HSE06//r2SCAN+rVV10 run on Si(110), with one H on each top Si atom, after adsorbing 4.8 H per nm², removal of one surface atom as SiH4(g), 1.25 nm² cell (remark: not checked against measurements; a rebuilt layer, which a real surface needn't reach; an upper bound) finished: removal energy of the most easily removed site found, with surface species providing any ligands = 0.57 eV
RPBE//r2SCAN+rVV10 run on hydroxylated bixbyite In2O3(111), with 3.4 bridging OH per nm², after adsorbing 2.3 HCl per nm², removal of one surface atom as InCl3(g), 1.78 nm² cell (remark: not checked against measurements; a rebuilt layer, which a real surface needn't reach; an upper bound) finished: removal energy of the most easily removed site found, with surface species providing any ligands = 3.22 eV
RPBE//r2SCAN+rVV10 run on bare buckled-dimer Ge(100), p(2×2) cell, following HBr adsorption to 0.8 × 10¹⁴ molecules cm⁻², removal of one surface atom as GeBr(g), surface area of 1.28 nm² per cell (remark: not checked against measurements; an upper bound) finished: removal energy of the most easily removed site found, with surface species providing any ligands = 3.66 eV
r2SCAN+rVV10 run on Cl-covered Cu(111) at a coverage of 9.1 Cl atoms/nm², starting from the clean surface, removal of one surface atom as Cu(g), surface area of 0.66 nm² per cell (remark: not checked against measurements; an upper bound) finished: removal energy of the most easily removed site found, with surface species providing any ligands = 4.40 eV
r2SCAN+rVV10 run on initially unmodified, bare monoclinic ZrO₂(1̄11) in which 6.8 O per square nanometre have each given way to 2 Br, removal of one surface atom as ZrBr4(g), surface area of 1.33 nm² per cell (remark: not checked against measurements; a rebuilt layer, which a real surface needn't reach; an upper bound) finished: removal energy of the most easily removed site found, with surface species providing any ligands = 0.90 eV
RPBE//r2SCAN+rVV10 run on Br-covered Ru(0001) at a coverage of 4.0 Br atoms/nm², starting from the clean surface, removal of one surface atom as Ru(g), surface area of 0.76 nm² per cell (remark: not checked against measurements; an upper bound) finished: removal energy of the most easily removed site found, with surface species providing any ligands = 7.16 eV
rev-vdW-DF2//r2SCAN+rVV10 run on HCl-modified hydroxylated α-cristobalite SiO₂(101), starting from 4.9 single silanols per nm² and adsorbing 0.6 HCl per nm², removal of one surface atom as H2O(g), surface area of 1.63 nm² per cell (remark: not checked against measurements; an upper bound) finished: removal energy of the most easily removed site found, with surface species providing any ligands = 0.62 eV
RPBE//r2SCAN+rVV10 run on initially bare TiN(100), after adsorbing 11.2 F per nm², removal of one surface atom as TiF4(g), 0.71 nm² cell (remark: not checked against measurements; an upper bound; the slab may be too thin) finished: removal energy of the most easily removed site found, with surface species providing any ligands = 0.99 eV
r2SCAN+rVV10 run on initially bare diamond(100), with symmetric dimers (2×1), after adsorbing 23.7 O per nm², removal of one surface atom as CO2(g), 1.01 nm² cell (remark: not checked against measurements; a rebuilt layer, which a real surface needn't reach; an upper bound; r2SCAN+rVV10's magnetism here may be an artefact) finished: removal energy of the most easily removed site found, with surface species providing any ligands = 1.19 eV
r2SCAN+rVV10 run on initially clean amorphous InGaZnO₄ with 0.9 O atoms per nm² each replaced by 2 Cl, removal of one surface atom as ZnCl2(g), surface area of 1.16 nm² per cell (remark: not checked against measurements; an upper bound; one patch of a glass that a learned potential made) finished: removal energy of the most easily removed site found, with surface species providing any ligands = 4.43 eV
RPBE//r2SCAN+rVV10 run on O-covered Al(100) at a coverage of 25.1 O atoms/nm², starting from the clean surface, removal of one surface atom as AlO(g), surface area of 1.27 nm² per cell (remark: not checked against measurements; a rebuilt layer, which a real surface needn't reach; an upper bound) finished: removal energy of the most easily removed site found, with surface species providing any ligands = 6.58 eV
r2SCAN+rVV10 run on NiAl(110) slab, initially bare, with S surface coverage of 13.0 atoms per square nanometre, removal of one surface atom as Ni(g), surface area of 0.92 nm² per cell (remark: not checked against measurements; a rebuilt layer, which a real surface needn't reach; an upper bound; r2SCAN+rVV10's magnetism here may be an artefact) finished: removal energy of the most easily removed site found, with surface species providing any ligands = 5.08 eV